When a Ga vacancy near the interface of SiO2 on the polar faces of GaN (1.2 Å into the GaN from interface 2, the N face, (000-1), of GaN against SiO2, at a site bonded to 4 N) is calculated with HSE06 hybrid DFT (remark: one site in one model; includes a wider rearrangement of the stack; not converged with the cell's size; this method missed its lab check; includes rebonding), the E_T,vert(+1→0) − E_V(GaN) is 3.32 eV, the E_relax after vertical transition (+1 → 0) is 1.74 eV, the E_T,vert(0→+1) − E_V(GaN) is 0.61 eV, the E_relax after vertical transition (0 → +1) is 0.98 eV and the mass-weighted displacement ΔQ between charge states +1 and 0 is 5.7 amu^½ Å.
When Ga-vacancy defect near the interface of a pseudomorphically strained Al0.5Ga0.5N epilayer on GaN(0001) (1.0 Å into the Al0.5Ga0.5N from interface 2, the N face, (000-1), of GaN against Al0.5Ga0.5N, at a site bonded to 4 N) is calculated with HSE06 hybrid DFT (remark: one site in one model; a metastable level; a broken-symmetry spin state; this method missed its lab check), the E_T,vert(+1→0) − E_V(GaN) is 0.99 eV, the E_relax after vertical transition (+1 → 0) is 0.37 eV, the E_T,vert(0→+1) − E_V(GaN) is 0.24 eV, the E_relax after vertical transition (0 → +1) is 0.37 eV and the mass-weighted displacement ΔQ between charge states +1 and 0 is 1.3 amu^½ Å.
When interstitial O in the near-interface region of the Al2SiO5/GaN(0001) system (1.3 Å into the GaN from interface 2, the N face, (000-1), of GaN against Al2SiO5, bonded to 4 Ga at charge +2, bonded to 3 Ga at charge -2) is calculated with HSE06 hybrid DFT (remark: one site in one model; a metastable level; includes a wider rearrangement of the stack; this method missed its lab check; includes rebonding), the E_T,vert(-1→-2) − E_V(GaN) is 3.97 eV, the E_relax after vertical transition (-1 → -2) is 1.57 eV, the E_T,vert(-2→-1) − E_V(GaN) is 0.98 eV, the E_relax after vertical transition (-2 → -1) is 1.42 eV and the mass-weighted displacement ΔQ between charge states -1 and -2 is 3.1 amu^½ Å.
We ran HSE06 hybrid DFT on H_i near the Si3N4/GaN interfaces (polar faces of GaN) (2.7 Å into the amorphous Si3N4 from interface 1, the Ga face, (0001), of GaN against Si3N4, bonded to 1 N at charge +2, bonded to 1 Si at charge -1) (remark: one site in one model; one charge is only metastable; the glass itself may hold the carrier; the defect moves or rebonds away from this site; this method missed its lab check; includes rebonding) and found that its E_T,vert(+2→+1) − E_V(GaN) is 1.34 eV, its E_relax after vertical transition (+2 → +1) is 1.48 eV and its mass-weighted displacement ΔQ between charge states +2 and +1 is 11.6 amu^½ Å.
When a near-interface V_Al in a pseudomorphic Al0.25Ga0.75N/GaN(0001) heterostructure (6.1 Å into the Al0.25Ga0.75N from interface 2, the N face, (000-1), of GaN against Al0.25Ga0.75N, at a site bonded to 4 N) is calculated with HSE06 hybrid DFT (remark: one site in one model; this method missed its lab check; includes rebonding), the E_T,vert(-2→-3) − E_V(GaN) is 2.84 eV, the E_relax after vertical transition (-2 → -3) is 0.79 eV, the E_T,vert(-3→-2) − E_V(GaN) is 1.45 eV, the E_relax after vertical transition (-3 → -2) is 0.60 eV and the mass-weighted displacement ΔQ between charge states -2 and -3 is 2.9 amu^½ Å.